Q: What does DFT-LDA give for Cd3SnS3Te in Amm2 (on the lattice of Pb3SnS3Te)?
A: The N(E) within ~0.2 eV of EF is 0.078 states/eV per atom.

Task: estimate the EAM (force field) result for Co4NiCu3 in R-3m, no. 166 (under an applied pressure of 5 GPa).
Answer: atomic volume 11.0 A^3/atom

Q: What does rev-vdW-DF2 give for AsCl5 in C2/m (remark: doubtful)?
A: The directional harmonic mean hole mass ⟨1/mh*⟩⁻¹ is 2.320 m_e.

Task: estimate the SevenNet-l3i5 (machine-learned potential) result for CoPd in Pmma, no. 51 (under biaxial strain of +1.5% in the (001) plane).
Answer: atomic volume 13.7 A^3/atom